DFT results

Bi2SSeTe, sheet
functional: GGA-PBE
hole mass (harmonic mean over directions): 0.617 m_e

Mn$_{2}$PbSn$_{2}$ (Cmce)
functional: GGA-PBE
lattice constant a: 6.084 Å
lattice constant b: 20.36 Å
lattice constant c: 6.839 Å

Ga$_{2}$AlN$_{3}$ (Immm)
functional: GGA-PBEsol
shear modulus (Hill average): 168.6 GPa
Young's modulus (Hill average): 410.8 GPa

alpha-Si3N4 (P31c)
functional: rSCAN
remark: doubtful: it includes the strain energy of another functional's geometry
energy of formation: -1.34 eV/atom
observed: formation enthalpy -828.9 kJ/mol (α)

Al2TeSe (R3m)
functional: r2SCAN+D3(BJ)
volume: 28.1 Å³/atom

Pt$_{3}$NiAl$_{4}$ (R3), (0001) in-plane biaxial strain of +0.5%
functional: GGA-PBE
density of states within about 0.2 eV of the Fermi level: 0.194 states/eV per atom

Ag$_{5}$CuSn$_{2}$ (Pm), uniaxial strain ∥ [001]: -0.5%
functional: GGA-PBEsol
volume: 17.5 Å³/atom

HfGe$_{2}$ (Cmcm), (001) in-plane biaxial strain of -1%
functional: LAK
density of states within about 0.2 eV of the Fermi level: 0.258 states/eV per atom

InAlS$_{3}$ (R3c), applied [11$\bar{2}$0]–[0001] shear of +4.5%
functional: PET-OMAD-S (machine-learned potential)
energy relative to the unstrained cell: 3.906 meV/atom
shear stress: 1.412 GPa

ordered Hf$_{0.5}$Zr$_{0.5}$O$_{2}$ (P2$_{1}$), (100) in-plane biaxial strain of +1.6%
functional: GGA-PBE
hole mass (harmonic mean over directions): 3.528 m_e
energy relative to the unstrained cell: 6.637 meV/atom
mean in-plane stress, positive in tension: 5.757 GPa

LiSbS$_{3}$ (R3c)
functional: HSE06@PBE
calculated smallest direct gap: 1.155 eV

CuCrP$_{2}$S$_{6}$ (C2)
functional: rev-vdW-DF2
calculated band gap: 0.66 eV

Pb2TeS (P4/mmm), at 1 GPa
functional: revTPSS
calculated band gap: 0.00 eV

AuGaS2 (P3m1)
functional: MACE-MPA-0 (machine-learned potential)
elastic constant C44: 11.87 GPa
Poisson's ratio (Hill average): 0.412
longitudinal speed of sound in a polycrystal: 3.467 km/s
transverse speed of sound in a polycrystal: 1.339 km/s
elastic Debye temperature: 160.1 K

Pb$_{3}$F$_{5}$I (Cmc2$_{1}$), at 3 GPa
functional: GGA-PBEsol
calculated band gap: 3.21 eV

1T-HfSe$_{2}$ (P$\bar{3}$m1), (0001) in-plane biaxial strain of +1.5%
functional: rev-vdW-DF2
remark: without LO-TO splitting
top optical phonon: 207 cm-1